Computed values

Calculations on Ag3SbSe4 (space group No. 121) with r2SCAN+rVV10 yield a reflectivity at 450 nm of 30 %, a reflectivity at 550 nm of 25 %, a reflectivity at 633 nm of 22 % and a reflectivity at 650 nm of 21 %.

Calculations on BaPdPtAl (space group R3m) with DFT (r2SCAN) yield a reflectivity at 450 nm of 43 %, a reflectivity at 550 nm of 52 %, a reflectivity at 633 nm of 55 % and a reflectivity at 650 nm of 57 %.

Calculations on Sc3Rh2IrSn3 (space group No. 189) with DFT (r2SCAN) yield a reflectivity at 450 nm of 45 %, a reflectivity at 550 nm of 50 %, a reflectivity at 633 nm of 52 % and a reflectivity at 650 nm of 50 %.

With DFT (r2SCAN), we obtain for Pt7In3 (space group No. 12) a reflectivity at 450 nm of 58 %, a reflectivity at 550 nm of 61 %, a reflectivity at 633 nm of 62 % and a reflectivity at 650 nm of 62 %.

With DFT (r2SCAN), we obtain for LuNiOsSi2 (space group I-4m2) a reflectivity at 450 nm of 39 %, a reflectivity at 550 nm of 55 %, a reflectivity at 633 nm of 58 % and a reflectivity at 650 nm of 59 %.

Calculations on BiSb (space group Pmma) with r2SCAN+rVV10 yield a reflectivity at 450 nm of 77 %, a reflectivity at 550 nm of 79 %, a reflectivity at 633 nm of 76 % and a reflectivity at 650 nm of 75 %.

Calculations on ScTaRu (space group No. 139) with DFT (r2SCAN) yield a reflectivity at 450 nm of 54 %, a reflectivity at 550 nm of 51 %, a reflectivity at 633 nm of 55 % and a reflectivity at 650 nm of 55 %.

With DFT (r2SCAN), we obtain for ZrCu5 (space group F-43m) a reflectivity at 450 nm of 56 %, a reflectivity at 550 nm of 60 %, a reflectivity at 633 nm of 61 % and a reflectivity at 650 nm of 60 %.

Calculations on Ti2PbC (space group No. 194) with DFT (r2SCAN) yield a reflectivity at 450 nm of 46 %, a reflectivity at 550 nm of 48 %, a reflectivity at 633 nm of 51 % and a reflectivity at 650 nm of 51 %.

Calculations on Pd8AlGe2 (space group No. 12) with DFT (r2SCAN) yield a reflectivity at 450 nm of 53 %, a reflectivity at 550 nm of 55 %, a reflectivity at 633 nm of 57 % and a reflectivity at 650 nm of 56 %.

With DFT (r2SCAN), we obtain for Rh3Tl2S2 (space group R-3m) a reflectivity at 450 nm of 35 %, a reflectivity at 550 nm of 48 %, a reflectivity at 633 nm of 53 % and a reflectivity at 650 nm of 55 %.

With DFT (r2SCAN), we obtain for MgZr2N (space group No. 160) a reflectivity at 450 nm of 43 %, a reflectivity at 550 nm of 48 %, a reflectivity at 633 nm of 48 % and a reflectivity at 650 nm of 50 %.

Calculations on In2Ga4Sn (space group No. 65) with DFT (r2SCAN) yield a reflectivity at 450 nm of 91 %, a reflectivity at 550 nm of 90 %, a reflectivity at 633 nm of 90 % and a reflectivity at 650 nm of 90 %.

Calculations on Sr3AuIn3Ge2 (space group No. 189) with DFT (r2SCAN) yield a reflectivity at 450 nm of 55 %, a reflectivity at 550 nm of 60 %, a reflectivity at 633 nm of 63 % and a reflectivity at 650 nm of 62 %.

With DFT (r2SCAN), we obtain for ScIr2Ga7 (space group No. 139) a reflectivity at 450 nm of 52 %, a reflectivity at 550 nm of 50 %, a reflectivity at 633 nm of 51 % and a reflectivity at 650 nm of 52 %.

With DFT (r2SCAN), we obtain for TiMoCrMn (space group No. 216) a reflectivity at 450 nm of 64 %, a reflectivity at 550 nm of 61 %, a reflectivity at 633 nm of 59 % and a reflectivity at 650 nm of 59 %.

With DFT (r2SCAN), we obtain for Hf3Pd12Al (space group No. 123) a reflectivity at 450 nm of 62 %, a reflectivity at 550 nm of 62 %, a reflectivity at 633 nm of 56 % and a reflectivity at 650 nm of 56 %.

With DFT (r2SCAN), we obtain for Mn3Ge (space group No. 223) a reflectivity at 450 nm of 48 %, a reflectivity at 550 nm of 47 %, a reflectivity at 633 nm of 48 % and a reflectivity at 650 nm of 48 %.

Calculations on Y2NiRhB2N2 (space group No. 115) with DFT (r2SCAN) yield a reflectivity at 450 nm of 34 %, a reflectivity at 550 nm of 34 %, a reflectivity at 633 nm of 42 % and a reflectivity at 650 nm of 42 %.

With DFT (r2SCAN), we obtain for BaMg2Ag2 (space group No. 139) a reflectivity at 450 nm of 73 %, a reflectivity at 550 nm of 72 %, a reflectivity at 633 nm of 74 % and a reflectivity at 650 nm of 73 %.

With DFT (r2SCAN), we obtain for Y4CuS2 (space group No. 63) a reflectivity at 450 nm of 33 %, a reflectivity at 550 nm of 37 %, a reflectivity at 633 nm of 41 % and a reflectivity at 650 nm of 43 %.

Calculations on MgCu5 (space group No. 189) with DFT (r2SCAN) yield a reflectivity at 450 nm of 63 %, a reflectivity at 550 nm of 73 %, a reflectivity at 633 nm of 81 % and a reflectivity at 650 nm of 83 %.

Calculations on Sr2AuSi3 (space group No. 69) with DFT (r2SCAN) yield a reflectivity at 450 nm of 45 %, a reflectivity at 550 nm of 42 %, a reflectivity at 633 nm of 39 % and a reflectivity at 650 nm of 39 %.

With DFT (r2SCAN), we obtain for Pd3CuTe (space group No. 11) a reflectivity at 450 nm of 50 %, a reflectivity at 550 nm of 53 %, a reflectivity at 633 nm of 57 % and a reflectivity at 650 nm of 58 %.